We ran optB88-vdW//r2SCAN+rVV10 on the reaction O-[C4H12NSi]* + MoCl5 → O-MoCl4* + [C4H12NSi]Cl at a full inhibitor layer of bis(dimethylamino)dimethylsilane (bound by SiMe2(NMe2)2 + H* → SiC4H12N* + C2H7N; 1.7 per nm²), less one molecule per cell, on non-crystalline HfO2 with 6.7 surface OH groups per square nanometer (surface cell area 1.19 nm²) (remark: not checked against measurements; one patch of a glass that a learned potential made) and found that its transition-state level, with the zero of energy at the separated reactants is -0.21 eV, its ΔE_r for forming the adsorbed products from the non-interacting reactants is -0.94 eV and its overall reaction energy, separated reactants to separated products is -0.63 eV.
We ran rev-vdW-DF2//r2SCAN+rVV10 on the reaction Co(CO)3(NO) → Co(CO)3* + NO* at a full inhibitor layer of butanethiol (bound by BuSH → C4H9S* + ½ H2; 5.6 per nm²) on TiN (100), bare (surface cell area 1.78 nm²) (remark: not checked against measurements; other bonds change too; the inhibitors move aside, over an unknown barrier; the reference layer relaxed to a lower form; the top is only an upper limit; the top may be a constrained point on the way into the layer) and found that its transition-state level, with the zero of energy at the separated reactants is 2.64 eV and its transition-state energy difference between the inhibited and uninhibited surfaces (inhibited − uninhibited, each at its best site) is 3.38 eV.
When the reaction [C4H9S]* + HfCl4 → Cl* + [C4H9S]HfCl3* at a full inhibitor layer of butanethiol (bound by BuSH → C4H9S* + ½ H2; 5.0 per nm²), less one molecule per cell, on Mo(110), with half a layer of O in threefold hollows (2×1) (1.82 nm² cell) is calculated with rev-vdW-DF2//r2SCAN+rVV10 (remark: not checked against measurements; the reference layer relaxed to a lower form; the top may be a constrained point on the way into the layer), the transition-state level, with the zero of energy at the separated reactants is -0.03 eV.
When the reaction Hf(OtBu)4 → C16H35HfO4* + H* (by C-H scission, on the surface's metal atoms; Hf(OtBu)4 = tetrakis(tert-butoxo)hafnium) on Ru(0001), with a quarter layer of O in hcp hollows (2×2) (1.76 nm² cell) is calculated with rev-vdW-DF2//r2SCAN+rVV10 (remark: r2SCAN+rVV10 missed its lab check on barriers), the transition-state level, with the zero of energy at the separated reactants is -1.01 eV.
When the reaction [C2H5O]* + MoO2Cl2 → Cl* + [C2H5O]MoO2Cl* at a full inhibitor layer of ethanol (bound by EtOH → C2H5O* + ½ H2; 6.7 per nm²), less one molecule per cell, on clean tungsten (110) surface (surface cell area 1.48 nm²) is calculated with optB88-vdW//r2SCAN+rVV10 (remark: not checked against measurements; the reference layer relaxed to a lower form; the top may be a constrained point on the way into the layer), the transition-state level, with the zero of energy at the separated reactants is -0.32 eV.
We ran r2SCAN+rVV10 on the reaction Si-H* + RuO4 → Si-(RuO4·H)* on α-cristobalite SiO2(101) with 4.9 Si-H per nm² (1.63 nm² cell) (remark: this method missed its lab check on barriers) and found that its transition-state level, with the zero of energy at the separated reactants is 0.12 eV.
We ran r2SCAN+rVV10 on the reaction HfCp2Me2 → HfC11H13* + CH3* (HfCp2Me2 = bis(cyclopentadienyl)dimethylhafnium) at a full inhibitor layer of pyridine (bound by pyridine → C5H4N* + ½ H2; 4.7 per nm²), less one molecule per cell, on clean copper (111) surface (surface cell area 1.48 nm²) (remark: not checked against measurements; a surface atom is drawn up, over an unknown barrier; from a constrained structure, not a true saddle) and found that its transition-state level, with the zero of energy at the separated reactants is 3.08 eV, its transition-state energy relative to the adsorbed state is 3.80 eV and its transition-state energy difference between the inhibited and uninhibited surfaces (inhibited − uninhibited, each at its best site) is 3.41 eV.
We ran r2SCAN+rVV10 on the reaction [C6H5O3P]H* + MoCl5 → [C6H5O3P]MoCl4* + HCl at a full inhibitor layer of phenylphosphonic acid (bound by PhPO3H2 + OH* → PC6H6O3* + H2O; 3.6 per nm²), less one molecule per cell, on non-crystalline Al2O3 with 7.2 surface OH groups per square nanometer (surface cell area 1.11 nm²) (remark: not checked against measurements; an unconfirmed saddle; one patch of a glass that a learned potential made; the reference layer relaxed to a lower form; the slab has a lower form) and found that its transition-state level, with the zero of energy at the separated reactants is 1.00 eV and its transition-state energy relative to the adsorbed state is 2.13 eV.